{"compound": "ilmenite-type LiNbO₃", "space_group": "#148", "method": "PBEsol", "energy difference ΔE with respect to the R3̄c phase [meV per atom]": -3.64}